Calculated properties

crystal  symmetry  method  result
PdRb2P2  Cmcm  r2SCAN+rVV10 shifted to the HSE06 gap  refractive index at 589 nm (along a) 2.67; refractive index at 589 nm (along b) 3.52; refractive index at 589 nm (along c) 3.90
AmCrSr2O6  P21/c  r2SCAN+U shifted to the HSE06 gap  refractive index at 589 nm (at 59° from c) 3.36; refractive index at 589 nm (at 24° from a) 3.42; refractive index at 589 nm (along b) 3.46